Calculated properties

Compound & Space group & Method & Energy width ΔE of the transparent range above the lowest plasmon resonance [eV] & Bandwidth of hyperbolic dispersion [eV] & Chroma C* & L* & a* value & Yellowness (b*) \\
\hline
CaHf2S4 & P2/m & DFT-r2SCAN & 0.09 & 1.07 & 18 & 45 & 10 & -16 \\
NaLi3Ba2As3 & P-62m & r2SCAN+rVV10 & 0.35 & 0.50 & 8 & 60 & -1 & -8 \\
Sr8Cu3In4N5 & Immm & r2SCAN+rVV10 & 0.00 & 0.63 & 2 & 71 & 1 & -1 \\
O3-sodium titanium disulfide & R-3m & DFT-r2SCAN & 0.82 & 0.45 & 9 & 52 & -3 & -8 \\